Simulation summary

Ga5P2AsBi2 (C2) by optB86b-vdW (remark: doubtful: it includes the strain energy of another functional's geometry) → formation energy -0.2 eV per atom
Pb2TeBr2 (#166) by LDA → formation energy -0.8 eV per atom
RhPdZnGa (P4mm) by PBEsol → formation energy -0.6 eV per atom
In2BiSbSe4 (#10) by WC (remark: doubtful: it includes the strain energy of another functional's geometry) → formation energy -0.3 eV per atom
Ta2Al5Co (Cmmm) by PBEsol (remark: not the ground state) → formation energy -0.2 eV per atom
MgHgZn2Se4 (#160) by r2SCAN → formation energy -0.8 eV per atom
Cs2SnZn2Te4 (#12) by PBEsol → formation energy -0.6 eV per atom
BeZnSe2 (#31) by r2SCAN → formation energy -0.9 eV per atom
Zr4Pt4PbGeSn2 (#8) by PET-OMAD-S (machine-learned potential) → formation energy -1.0 eV per atom
Sc3Ru2Cu (#65) by r2SCAN+rVV10 → formation energy -0.5 eV per atom
Cd2Sn2S3Se (R3m) by PET-OMAD-S (machine-learned potential) → formation energy -0.5 eV per atom
CdHgZn3S5 (#160) by r2SCAN-L (remark: doubtful: it includes the strain energy of another functional's geometry) → formation energy -0.7 eV per atom